Within B2GP-PLYP-D3(BJ)//ωB97X-D3(BJ), the gas-phase dissociative ionization e⁻ + GaMe(tBu) → Ga(tBu)⁺ + CH3 + 2 e⁻ (remark: not checked against measurements) is found to have a thermodynamic energy threshold E$_{thr}$ at 0 K of 8.20 eV.

Within B2GP-PLYP-D3(BJ)//ωB97X-D3(BJ), the dissociative attachment process e + CHClBr$_2$ → Cl + CHBr$_2$⁻ in the gas phase (remark: not checked against measurements) is found to have a thermodynamic energy threshold E$_{thr}$ at 0 K of 1.49 eV.